Computed values

HSE06 on r²SCAN+rVV10 geometries predicts that antipolar orthorhombic (Pbca) ZrO2 with Be on 3.12% of the cation sites and compensating vacancies on 1.56% of the O sites (clamped to the polar phase's (111) plane at -2% biaxial strain, in its own lowest orientation, one quasi-random Zr31BeO63 cell) (remark: not checked against measurements) has an energy of the highest filled state with respect to the polar Pca2_1 film's, with the anions as the alignment reference of 0.01 eV and a conduction band minimum relative to that of the polar Pca21 film (aligned at the anions) of 0.23 eV.